[r2SCAN with HSE06 band edges] ordered Mg₀.₅Zn₀.₅O in Pmc2₁, no. 26, Bi on the Mg site (BiMg), chemically ordered alloy (remark: a further charge may be stable): upper limit of the stable charge-state range = 1 e, lowest charge state that is stable = 0.00 e
[r2SCAN with HSE06 band edges] ordered In₀.₅Al₀.₅P in P4̄m2, no. 115, Pd on the In site (PdIn): upper limit of the stable charge-state range = 1 e, lowest charge state that is stable = -2 e
[DD-RSH-CAM] InAl3As4 in P-43m, vanadium (V, which isn't a vacancy) on Al's site, an ordered alloy (remark: this method missed its lab check): upper limit of the stable charge-state range = 0.00 e, lowest charge state that is stable = -1 e
[DD-RSH-CAM] polar orthorhombic ZrO₂, Li on the Zr site (LiZr) (remark: a charge may not be stable; a further charge may be stable): upper limit of the stable charge-state range = 2 e
[DD-RSH-CAM] zincite (ZnO), Ru on the Zn site (RuZn): upper limit of the stable charge-state range = 3 e, lowest charge state that is stable = 0.00 e
[r2SCAN+rVV10 with HSE06 band edges] 2H-MoSe2 in P63/mmc, Ca on Mo's site (remark: a further charge may be stable): upper limit of the stable charge-state range = 0.00 e, lowest charge state that is stable = -2 e
[hybrid DFT (HSE06)] Ga7AlAs8 in F-43m, F on As's site, an ordered alloy, on the 16e site with 1 Al + 3 Ga neighbours at a mean 2.45 Å (remark: a further charge may be stable): upper limit of the stable charge-state range = 2 e, lowest charge state that is stable = 0.00 e
[DD-RSH-CAM] zinc indium gallium oxide (ZnInGaO₄) in R3m, no. 160, Y on the In site (YIn) (remark: the carriers may be the host's own; a charge may not be stable; a further charge may be stable): upper limit of the stable charge-state range = 1 e